Formula  Space group  Case  Functional  Remark  Result
RuSi  Pm-3m  free-standing 0.93 nm diameter [100] nanowire, 16 atoms per repeat, as Ru8Si8, 300 K, current along the wire  PBEsol on rescaled r²SCAN geometries  not checked against measurements; functionals differ widely on its moments; its moments gain little, and may vanish with more k-points  conductance in the ballistic limit 7.62 G₀; Sharvin conductance per unit cross section G_Sh/A 0.871 ×10¹⁵ S/m²; ratio of ballistic conductance per cross-sectional area to that of the bulk 1.92; ratio of electrical conductivity to that of the bulk for a common constant relaxation time 0.802
NbSi2  P6222  free-standing 0.84 nm diameter [2-1-10] nanowire, 18 atoms per repeat, as Nb6Si12, 300 K, current along the wire  r2SCAN  not checked against measurements; partly reconstructed from the ideal cut  conductance in the ballistic limit 3.60 G₀; Sharvin conductance per unit cross section G_Sh/A 0.508 ×10¹⁵ S/m²; ratio of ballistic conductance per cross-sectional area to that of the bulk 1.42; ratio of electrical conductivity to that of the bulk for a common constant relaxation time 1.61
cubic CoSi  P2₁3  suspended 0.81 nm diameter [110]-oriented nanowire, 30 atoms per unit cell, composition Co₁₅Si₁₅, T = 300 K, transport along the wire axis  r2SCAN  not checked against measurements; magnetic here, unlike the bulk, perhaps spuriously  Sharvin conductance at a Fermi-level offset of -0.2 eV 2.04 G₀; Sharvin conductance at a Fermi-level offset of -0.1 eV 1.13 G₀; Sharvin conductance at a Fermi-level offset of +0.1 eV 1.59 G₀; Sharvin conductance at a Fermi-level offset of +0.2 eV 1.69 G₀
cubic Au  Fm3̄m  suspended 1.52 nm diameter [110]-oriented nanowire, temperature 300 K, axial current flow, 30 atoms in the 1D unit cell  RPBE on rescaled r²SCAN geometries  not checked against measurements  Sharvin conductance at a Fermi-level offset of -0.2 eV 21.6 G₀; Sharvin conductance at a Fermi-level offset of -0.1 eV 22.1 G₀; Sharvin conductance at a Fermi-level offset of +0.1 eV 22.5 G₀; Sharvin conductance at a Fermi-level offset of +0.2 eV 22.0 G₀
orthorhombic TiSi₂  Fddd  suspended 0.58 nm diameter [100]-oriented nanowire, bulk lattice parameters ordered a < b < c, periodic unit Ti₃Si₆ with 9 atoms, at 300 K, I ∥ wire axis  r2SCAN  not checked against measurements; partly reconstructed from the ideal cut; magnetic here, unlike the bulk, perhaps spuriously; a lower magnetic state may have been missed  Sharvin conductance at a Fermi-level offset of -0.2 eV 0.909 G₀; Sharvin conductance at a Fermi-level offset of -0.1 eV 0.107 G₀; Sharvin conductance at a Fermi-level offset of +0.1 eV 0.180 G₀; Sharvin conductance at a Fermi-level offset of +0.2 eV 1.12 G₀
hexagonal TaN  P6̄m2  suspended 0.61 nm diameter [21̄1̄0]-oriented nanowire, 8 atoms per unit cell, composition Ta₄N₄, T = 300 K, transport along the wire axis  r2SCAN  not checked against measurements; magnetic here, unlike the bulk, perhaps spuriously  conductance in the ballistic limit 3.00 G₀; Sharvin conductance per unit cross section G_Sh/A 0.791 ×10¹⁵ S/m²; ratio of ballistic conductance per cross-sectional area to that of the bulk 22.1; ratio of electrical conductivity to that of the bulk for a common constant relaxation time 25.0; relative contribution of the higher-conductance spin channel to the ballistic conductance 50 %
cubic AlIr  Pm3̄m  suspended 0.96 nm diameter [100]-oriented nanowire, 16 atoms per unit cell, composition Al₈Ir₈, T = 300 K, transport along the wire axis  PBEsol + non-self-consistent spin-orbit coupling on rescaled r²SCAN geometries  not checked against measurements  Sharvin conductance at a Fermi-level offset of -0.2 eV 8.98 G₀; Sharvin conductance at a Fermi-level offset of -0.1 eV 7.99 G₀; Sharvin conductance at a Fermi-level offset of +0.1 eV 6.58 G₀; Sharvin conductance at a Fermi-level offset of +0.2 eV 7.00 G₀
cubic Ta  Im3̄m  suspended 0.65 nm diameter [100]-oriented nanowire, temperature 300 K, axial current flow, 6 atoms in the 1D unit cell  PBEsol on rescaled r²SCAN geometries  not checked against measurements  Sharvin conductance at a Fermi-level offset of -0.2 eV 6.52 G₀; Sharvin conductance at a Fermi-level offset of -0.1 eV 7.02 G₀; Sharvin conductance at a Fermi-level offset of +0.1 eV 8.01 G₀; Sharvin conductance at a Fermi-level offset of +0.2 eV 9.33 G₀